formula & theory & remark & result \\
\hline
cyclo[C(CH2CH3)CH2CH2CHCHCH]* → cyclo[C(CH2CH3)CH2CHCHCHCH]* + H* on Ru(10-15) & harmonic transition-state theory on rev-vdW-DF2 & this method missed its lab check on barriers & log10 of the forward rate constant in s⁻¹ (200 °C) 11.3; log10 of the forward rate constant in s⁻¹ (300 °C) 11.5; log10 of the forward rate constant in s⁻¹ (400 °C) 11.7; log10 of the backward rate constant in s⁻¹ (300 °C, per site at unit coverages) 7.1; log10 of the reaction probability per collision from the gas (300 °C) 0.0 \\
splitting of surface-bound cyclo[C(CC)CCHCHCHCH] into the adsorbed fragments cyclo[CCCHCHCHCH] and C2 on molybdenum (111) & harmonic transition-state theory on RPBE//rev-vdW-DF2 & - & log10 of the forward rate constant in s⁻¹ (200 °C) 5.4; log10 of the forward rate constant in s⁻¹ (300 °C) 6.7; log10 of the forward rate constant in s⁻¹ (400 °C) 7.7; log10 of the backward rate constant in s⁻¹ (300 °C, per site at unit coverages) 1.9 \\
the reaction CCHCHCCCHO* + O* → CCHCHCCCO* + OH* on Rh(211) & harmonic transition-state theory on rev-vdW-DF2 & this method missed its lab check on barriers & log10 of the forward rate constant in s⁻¹ (200 °C, per site at unit coverages) 0.2; log10 of the forward rate constant in s⁻¹ (300 °C, per site at unit coverages) 2.5; log10 of the forward rate constant in s⁻¹ (400 °C, per site at unit coverages) 4.1; log10 of the backward rate constant in s⁻¹ (300 °C, per site at unit coverages) 1.5 \\
loss of a C atom from CCCCC* to the Ir(211) surface, leaving CCCC* + C* & harmonic transition-state theory on RPBE//rev-vdW-DF2 & - & log10 of the forward rate constant in s⁻¹ (200 °C) -2.5; log10 of the forward rate constant in s⁻¹ (300 °C) 0.2; log10 of the forward rate constant in s⁻¹ (400 °C) 2.0; log10 of the backward rate constant in s⁻¹ (300 °C, per site at unit coverages) -0.2 \\